NaSeH (R3m, no. 160) by r²SCAN -> bulk/shear modulus ratio 2.52, longitudinal speed of sound 3.22 km s⁻¹, transverse wave speed c_T 1.64 km s⁻¹, average acoustic velocity 1.84 km s⁻¹, Debye temperature 204 K, κ_L,min 0.50 W/m-K
Au2ZrAl intermetallic (Fm-3m, no. 225) by r²SCAN (remark: metallic, and in good metals electrons carry most of the heat) -> bulk/shear modulus ratio 7.45, longitudinal speed of sound 3.88 km s⁻¹, transverse wave speed c_T 1.31 km s⁻¹, average acoustic velocity 1.49 km s⁻¹, Debye temperature 169 K, κ_L,min 0.53 W/m-K
Sr5InGa2 intermetallic (I4/mcm, no. 140) by r²SCAN (remark: metallic, and in good metals electrons carry most of the heat) -> bulk/shear modulus ratio 1.81, longitudinal speed of sound 3.37 km s⁻¹, transverse wave speed c_T 1.90 km s⁻¹, average acoustic velocity 2.12 km s⁻¹, Debye temperature 189 K, κ_L,min 0.36 W/m-K
magnesium iodate (P21, no. 4) by r²SCAN -> bulk/shear modulus ratio 1.44, longitudinal speed of sound 3.75 km s⁻¹, transverse wave speed c_T 2.25 km s⁻¹, average acoustic velocity 2.49 km s⁻¹, Debye temperature 301 K, κ_L,min 0.76 W/m-K